Calculated properties

formula & symmetry & case & method & remark & result \\
\hline
Mn3AuN & Pm-3m & C substituting for N, 1 in 8 & MACE-MPA-0 (machine-learned potential) & not the ground state & substitution energy 0.76 eV \\
monoclinic ordered Sn0.5Si3.5C & Cm, no. 8 & neutral Si vacancy (site 2 of 7), 30-atom cell & HSE06 & - & density of states within about 0.4 eV of the Fermi energy 0.045 states/eV per atom \\
cubic Be4CoAl & F-43m, no. 216 & Pd incorporated on the Co sublattice, 1 in 8 & LDA & doubtful: it includes the strain energy of another functional's geometry & substitution energy 0.07 eV \\
CdCN2 & R-3m & (11-20) surface, 8.8 Å film & sX-LDA & - & calculated minimum vertical band gap 2.856 eV \\
rock salt KBr & - & neutral Xe interstitial, 54-atom cell & r2SCAN & - & maximum atomic displacement in the host lattice 2.208 Å \\
tetragonal YScSe2 & P4/mmm, no. 123 & neutral Y self-interstitial, 32-atom cell & HLE17 & doubtful: a label or description may not fit the structure that was computed & density of states within about 0.4 eV of the Fermi energy 0.612 states/eV per atom \\
orthorhombic TiPdSi & Pnma, no. 62 & Ag incorporated on the Pd sublattice, 1 in 8 & PBEsol & - & substitution energy 1.75 eV \\
monoclinic Cu2Ni3Sn2 & Cm, no. 8 & - & HISS & - & density of states within about 0.2 eV of the Fermi energy 0.400 states/eV per atom \\
SrMoNiP2 & I-4m2 & (100) surface, 5.8 Å film & PBEsol & - & E_surf 1.60 J m⁻² \\
tetragonal Ga2Se2Te & I41md, no. 109 & Cl incorporated on the Te sublattice, 1 in 8 & r2SCAN & - & unit-cell edge length a 7.375 Å; c-axis length 10.81 Å; average bond length at the dopant site (2 nearest neighbors) 2.401 Å; relative change in volume per atom 0.729 % \\
monoclinic Co5Cu2 & C2/m, no. 12 & - & PBEsol+DMFT & - & maximum long-time d-shell magnetic moment in the paramagnetic phase 0.857 μB; maximum equal-time d-shell moment 1.615 μB; QP mass enhancement 2.296 \\
hexagonal Hf4AuZnC2 & P-6m2, no. 187 & neutral Zn-on-Hf antisite defect (site 1 of 2), 32-atom cell & r2SCAN & - & mean radial displacement of the defect's first coordination shell (positive outward) 0.060 Å; maximum atomic displacement in the host lattice 0.141 Å \\